Calculated properties

We ran r2SCAN+rVV10 on the reaction Ru(chd)(CO)3 → Ru(chd)(CO)2* + CO* (Ru(chd)(CO)3 = tricarbonyl(1,3-cyclohexadiene)ruthenium) at a full inhibitor layer of pyridine (bound by pyridine → C5H4N* + ½ H2; 4.5 per nm²), less one molecule per cell, on bare TiN(100) slab (1.78 nm² surface unit cell) and found that its reacting Ru-C distance at the transition state is 2.87 angstrom and its reacting C-Ti distance at the transition state is 3.94 angstrom.
When the reaction Ru(tmm)(CO)3 → Ru(tmm)(CO)2* + CO* (Ru(tmm)(CO)3 = tricarbonyl(trimethylenemethane)ruthenium) at a full inhibitor layer of thiophene (bound by thiophene → C4H4S*; 2.5 per nm²) on bare (0001) face of ruthenium (1.57 nm² surface unit cell) is calculated with r2SCAN+rVV10 (remark: an unconfirmed saddle), the reacting Ru-C distance at the transition state (shorter of two) is 2.44 angstrom, the reacting Ru-C distance at the transition state (longer of two) is 2.58 angstrom and the reacting ruthenium–ruthenium internuclear distance in the activated complex is 4.00 angstrom.